Computed values

At the rev-vdW-DF2//r2SCAN+rVV10 level, the etch step (*C)SiF3 + HF(g) + H2O(g) → *CH + H2O(g) + SiF4(g) (HF breaking the last Si-C back bond, with H2O as the proton's relay; once the site has reacted with 2 HF) on 4H-SiC(0001) surface with each topmost Si atom terminated by one H atom (simulation cell of 0.98 nm²) (remark: not checked against measurements; on the hexagonally stacked one of this polytype's two terraces) shows a coadsorption energy E_coads of both reactant molecules (negative = bound) of -0.69 eV.
According to RPBE//r2SCAN+rVV10, the etch step (*O)3SiF + HF(g) + H2O(g) → (*O)2SiF2 + *OH + H2O(g) (HF breaking the Si-O back bond, with H2O as the proton's relay) on SiO2 (amorphous, free surface OH: 1.4 nm⁻²) (at the Si atom initially bonded to one F (1.58 Å) and three O (1.63, 1.63, 1.65 Å), 1.65 Å bond cleaved, 1.45 nm² surface cell) (remark: not checked against measurements; one patch of a glass that a learned potential made; one site of one small amorphous model; the surface is metastable, as it has a lower form) has a coadsorption energy E_coads of both reactant molecules (negative = bound) of -0.40 eV and a reaction energy ΔE at the most favourable site found (isolated reactants to isolated products) of -1.53 eV.